Crystal & System & Method & Remark & Result \\
\hline
gas-phase SiH$_{3}$(CF$_{3}$) fragmenting into SiH$_{2}$(CF$_{3}$) and atomic hydrogen & - & ωB97M-V//ωB97X-D3(BJ) & not checked against measurements & bond dissociation energy at 0 K 3.98 eV \\
gas-phase reaction CH3C(CH2)OH → CH3C(CH2)O + H & - & CCSD(T)//PBE0-D3(BJ) & - & reaction enthalpy at 298 K 354.6 kJ/mol \\
adsorbate-free α-Al$_{2}$O$_{3}$(0001) & ordered monolayer of the phosphonic acid C11H25O4P (R-PO(OH)2 → RPO3H* + H*, R = 11-hydroxyundecyl, H* on a surface anion), grafting density 2.56 molecules/nm², 1 per simulation cell & BEEF-vdW on rev-vdW-DF2 geometries & not checked against measurements; protons moved, so the layer isn't quite the equation's product; includes a rearrangement of the surface & reaction energy per molecule (from the uncoated surface and the gas, negative if favourable) -4.72 eV \\
gaseous tris(methylcyclopentadienyl)yttrium (Y(MeCp)3) & C atom (bonded to 3 C and Y; one of 3 alike), isolated molecule & r2SCAN on r2SCAN+rVV10 geometries & - & Bader charge of C (ground state) -0.18 e; Bader charge of C (with the core hole, counting its charge) -1.25 e \\
pristine W(110) & C atom (in C6H5CoO; bonded to O and Co, and to 3 W of the surface) of reacted CoCp(CO)2 (split into C6H5CoO (on W) and CO (on W)), surface coverage 0.88 nm⁻² & PBEsol ΔSCF on r2SCAN+rVV10 geometries & not checked against measurements; other products may be lower & core-level C 1s binding-energy shift (relative to C bonded to O and Co in gaseous CoCp(CO)2, after adding the adsorbate-free surface's work function) -3.35 eV \\
O$_{3}$ on the OH/H-terminated Si$_{0.5}$Ge$_{0.5}$(100) surface (OH on each dimer's Si, H on its Ge, on alternate sides of the row) & adsorbed without dissociation, 0.82/nm² & r2SCAN+rVV10 & the gap nearly closes, so it's sensitive to the cell and method; one random arrangement of the alloy; at best metastable, as a reacted form is lower in r2SCAN+rVV10; a bond of the surface opens; some Bader basins are ill defined & net Bader charge on the adsorbate -1.68 e \\
amorphous SiO$_{2}$ surface bearing 4.1 OH groups per nm² & reaction O-H* + Ru(tmm)(CO)3 → O-Ru(CO)3(tmm·H)* (Ru(tmm)(CO)3 = tricarbonyl(trimethylenemethane)ruthenium) at a full inhibitor layer of 1,3-dimethylimidazol-2-ylidene (bound by IMe + H* → C5H9N2*; 0.7 per nm²), surface cell area 1.45 nm² & r2SCAN+rVV10 & not checked against measurements; one patch of a glass that a learned potential made; the slab has a lower form & transition-state energy (relative to the separated reactants) 0.57 eV; activation barrier (from the adsorbed state) 1.28 eV; shift of the transition-state energy by the inhibitor (inhibited less uninhibited surface, each at its best site) 0.40 eV; reaction energy (from the separated reactants to the adsorbed products) -0.53 eV \\
Si(100)-(2×1), with one Cl on each dimer atom & etch step (*Si)2(*SiCl)SiCl + HCl(g) → (*Si)(*SiCl)SiCl2 + *SiH (HCl breaking the Si-Si back bond), 1.18 nm² cell & transition-state theory on r2SCAN+rVV10 & this method missed its lab check on barriers & log10 of the rate of crossing the barrier in s⁻¹ (from the gas at 1 Torr, per free site, 25 °C) -22.0; log10 of the rate of crossing the barrier in s⁻¹ (from the gas at 1 Torr, per free site, 250 °C) -11.3; log10 of the rate of crossing the barrier in s⁻¹ (from the gas at 1 Torr, per free site, 600 °C) -5.6; log10 of the rate constant of crossing the barrier in s⁻¹ (from the adsorbed state, 25 °C) -15.8; log10 of the rate constant of crossing the barrier in s⁻¹ (from the adsorbed state, 250 °C) -4.4 \\